First-principles data

crystal, symmetry, method, calculated band gap [eV]
K6ZnGa4Ge17Si12, F-43m, DFT-HSE06, 0.91
OsSc2C2, "Pnma, orthorhombic", r²SCAN+rVV10, 0.00